compound & space group & theory & remark & result \\
\hline
Ti8Se3 & #12 & DFT-r2SCAN & - & ρλ product along the least favorable axis 98.2 ×10⁻¹⁶ Ω m² \\
Pt2CuGa & #65 & DFT-r2SCAN & - & Pt–Cu nearest-neighbor distance 2.66 angstrom; Pt–Ga nearest-neighbor distance 2.66 angstrom \\
RbAg2(CO3)2 & #2 & DFT-r2SCAN & - & Rb-site Vzz -7.75 ×10²¹ V/m²; quadrupole asymmetry parameter for rubidium 0.75; Rb quadrupolar coupling constant CQ (absolute value) 25.0 MHz; highest NQR transition frequency for Rb 13.6 MHz; Ag-site Vzz -7.24 ×10²¹ V/m²; quadrupole asymmetry parameter for silver 0.56 \\
RbCdSbF6 & #143 & DFT-r2SCAN & - & energy above the convex hull 94 meV/atom; atomisation energy per atom 3.63 eV per atom; crystallographic density Dx 4.71 g/cm3; formation energy per atom including spin-orbit coupling -2.557 eV per atom \\
CeMg4N4 & #12 & DFT-r2SCAN & - & energy above the convex hull 88 meV/atom; atomisation energy per atom 4.34 eV per atom; crystallographic density Dx 4.03 g/cm3 \\
Pd12Ag6Se & #148 & DFT-r2SCAN & - & per-atom electron population of the occupied Pd(4d) states 9.4; Pd 4d-band center vs. EF (occupied states) -2.14 eV; per-atom electron population of the occupied Ag(4d) states 9.8; Ag 4d-band center vs. EF (occupied states) -4.24 eV; per-atom electron population of the occupied Se(4p) states 4.1; Se 4p-band center vs. EF (occupied states) -5.18 eV \\
Tl3InAt4 & #139 & r²SCAN+rVV10 shifted to the HSE06 gap & - & theoretical blueshift of the absorption onset from the bandgap 0.25 eV; direct absorption onset at α = 10 μm⁻¹ 2.62 eV; α_direct at λ = 589 nm 4.2 per μm; η_max of an ideal 0.5 μm thick solar cell (direct transitions only) 26.0 % \\
Sc2Ru2In & #71 & DFT-r2SCAN & - & imaginary part of the interband dielectric function at 3 eV 15; imaginary part of the interband dielectric function at 5 eV 7.8 \\
Tl3Cd2F7 & I4/mmm & r²SCAN shifted to the HSE06 gap & - & direct absorption onset at α = 1 μm⁻¹ 5.00 eV; theoretical blueshift of the absorption onset from the bandgap 0.00 eV; direct absorption onset at α = 10 μm⁻¹ 5.38 eV; α_direct at λ = 589 nm 0.00 per μm; η_max of an ideal 0.5 μm thick solar cell (direct transitions only) 0.0 % \\
C14H10Br2CoN2S2 & #13 & r²SCAN+rVV10 shifted to the HSE06 gap & - & direct absorption onset at α = 1 μm⁻¹ 3.91 eV; theoretical blueshift of the absorption onset from the bandgap 0.01 eV; direct absorption onset at α = 10 μm⁻¹ 4.91 eV; α_direct at λ = 589 nm 0.00 per μm; η_max of an ideal 0.5 μm thick solar cell (direct transitions only) 0.1 % \\
NbCrGa & #38 & DFT-r2SCAN & - & ρλ product along the least favorable axis 40.7 ×10⁻¹⁶ Ω m² \\
Cr2Pd6Au & #69 & DFT-r2SCAN & - & maximum integrated spin magnetization within an atomic sphere 3.28 μ_B \\
BaGeV2O8 & #12 & r²SCAN shifted to the HSE06 gap & - & refractive index at 589 nm in a direction 5° from the a axis 1.95; index of refraction along b at a wavelength of 589 nm 1.97; refractive index approximately perpendicular to (001) at a wavelength of 589 nm 2.03 \\
Rb2ThI5Cl & #107 & r²SCAN+rVV10 & - & electron mass m* in the basal (ab) plane 1.2 m_e; me* along c 8.5 m_e \\
CaNi4Ge & #65 & DFT-r2SCAN & - & calcium 3d density of states at the Fermi energy per eV per calcium atom 0.16; nickel 3d density of states at the Fermi energy per eV per nickel atom 0.61; germanium 4s density of states at the Fermi energy per eV per germanium atom 0.026; germanium 4p density of states at the Fermi energy per eV per germanium atom 0.35 \\
Ba2AuS3 & #71 & r²SCAN+rVV10 & - & reflectance at 450 nm 21 %; reflectance at 550 nm 17 %; reflectance at 633 nm 20 %; reflectance at 650 nm 21 % \\
LaPdGeP & #129 & DFT-r2SCAN & metallic, and in good metals electrons carry most of the heat & electronic heat conductivity λe at room temperature by the Wiedemann–Franz–Lorenz law 17 W/(m K); ratio of bulk modulus to shear modulus 2.25; longitudinal wave velocity 4.52 km s⁻¹; transverse sound velocity 2.39 km s⁻¹; mean acoustic wave velocity 2.67 km s⁻¹; Debye temp. 286 K; κph,min 0.67 W/(m K) \\
BaCuZn2F8 & #2 & DFT-r2SCAN & - & Cu atomic magnetic moment μ(Cu) 0.78 μ_B \\
La2Pd4CuSb3 & #115 & DFT-r2SCAN & - & crystallographic density Dx 8.67 g/cm3 \\
CsTl5Br6 & #12 & r²SCAN+rVV10 & - & atomic volume 37.5 Å³/atom \\
TaRu2Au & #123 & DFT-r2SCAN & - & average interband ε₂ between 800 and 2500 nm 28 \\
RaMn2P2 & #139 & r²SCAN shifted to the HSE06 gap & - & theoretical blueshift of the absorption onset from the bandgap 0.19 eV; direct absorption onset at α = 10 μm⁻¹ 1.99 eV; α_direct at λ = 589 nm 17 per μm; η_max of an ideal 0.5 μm thick solar cell (direct transitions only) 27.1 % \\
BaLa3S4 & #194 & r²SCAN+rVV10 & - & perceptual lightness L* 45; CIE 1976 a* coordinate 26; b* 3; CIELAB chroma C* 27 \\
LaRhAuGe2 & #129 & DFT-r2SCAN & - & single-crystal elastic constant C11 187 GPa; single-crystal elastic constant C12 67.2 GPa; single-crystal elastic constant C13 100 GPa; single-crystal elastic constant C33 189 GPa; single-crystal elastic constant C44 51.2 GPa; single-crystal elastic constant C66 18.1 GPa \\